Computed values

Calculations on LiNbO12Sr4Ta2 (space group I4/mmm) with mBEEF (remark: doubtful: the cell and its end members may not have kept one structure) yield an energy of mixing from LiSr4Ta3O12 and LiSr4Nb3O12 in the Im-3m structure of -0.373 meV/atom.